a-Si3N4 with an areal density of 4.3 per nm² for NH2 and 4.3 per nm² for NH, dimethylbis(methylcyclopentadienyl)hafnium adsorbed on a full inhibitor layer of acetic acid (bound by AcOH + NH2* → C2H3O2* + NH3; 4.3 per nm²), 1.16 nm² cell by transition-state theory on r2SCAN+rVV10 (remark: not checked against measurements; one patch of a glass that a learned potential made; the slab has a lower form; with estimated vibrations) -> Arrhenius activation energy of molecular desorption at 250 °C 0.82 eV, log10 A (s⁻¹), molecular desorption, 250 °C 18.4, log10 k_des (k_des in s⁻¹) for desorption of the intact molecule at 150 °C 8.6, log10 k_des (k_des in s⁻¹) for desorption of the intact molecule at 250 °C 10.5, log10 k_des (k_des in s⁻¹) for desorption of the intact molecule at 350 °C 11.7
amorphous SiO2 with 4.1 OH per nm², carrying the product of O-H* + MoOF4 → O-MoOF3* + HF, H2 adsorbed, 1.45 nm² cell by transition-state theory on rev-vdW-DF2//r2SCAN+rVV10 (remark: not checked against measurements; one patch of a glass that a learned potential made; the slab has a lower form) -> Arrhenius activation energy of molecular desorption at 250 °C 0.02 eV, log10 k_des (k_des in s⁻¹) for desorption of the intact molecule at 150 °C 12.0, log10 k_des (k_des in s⁻¹) for desorption of the intact molecule at 250 °C 12.1, log10 k_des (k_des in s⁻¹) for desorption of the intact molecule at 350 °C 12.1, log10 k_des (k_des in s⁻¹) for desorption of the intact molecule at 450 °C 12.1
clean Ru(0001) surface, dichlorodimethylsilane adsorbed, 1.01 nm² cell by transition-state theory on rev-vdW-DF2//r2SCAN+rVV10 (remark: this method missed its lab check on desorption) -> Arrhenius activation energy of molecular desorption at 250 °C 0.58 eV, log10 k_des (k_des in s⁻¹) for desorption of the intact molecule at 150 °C 9.4, log10 k_des (k_des in s⁻¹) for desorption of the intact molecule at 250 °C 10.7, log10 k_des (k_des in s⁻¹) for desorption of the intact molecule at 350 °C 11.6, log10 k_des (k_des in s⁻¹) for desorption of the intact molecule at 450 °C 12.2
clean W(110) surface, tetraisopropoxohafnium adsorbed on a full inhibitor layer of bis(dimethylamino)dimethylsilane (bound by SiMe2(NMe2)2 → SiC4H12N* + C2H6N*; 1.3 per nm²), 1.48 nm² cell by transition-state theory on optB88-vdW//r2SCAN+rVV10 (remark: not checked against measurements; with estimated vibrations) -> Arrhenius activation energy of molecular desorption at 250 °C 1.10 eV, log10 k_des (k_des in s⁻¹) for desorption of the intact molecule at 150 °C 6.8, log10 k_des (k_des in s⁻¹) for desorption of the intact molecule at 250 °C 9.3, log10 k_des (k_des in s⁻¹) for desorption of the intact molecule at 350 °C 11.0
OH-terminated amorphous HfO2 (6.7 OH nm⁻²), (cyclopentadienyl)tris(dimethylamido)hafnium adsorbed on a full inhibitor layer of hexanethiol (bound by HexSH + OH* → C6H13S* + H2O; 4.2 per nm²), less one molecule per cell,, 1.19 nm² cell by transition-state theory on ωB97M-V//r2SCAN+rVV10 (remark: not checked against measurements; one patch of a glass that a learned potential made; the reference layer relaxed to a lower form; with estimated vibrations) -> Arrhenius activation energy of molecular desorption at 250 °C 0.96 eV, log10 k_des (k_des in s⁻¹) for desorption of the intact molecule at 150 °C 7.6, log10 k_des (k_des in s⁻¹) for desorption of the intact molecule at 250 °C 9.8, log10 k_des (k_des in s⁻¹) for desorption of the intact molecule at 350 °C 11.3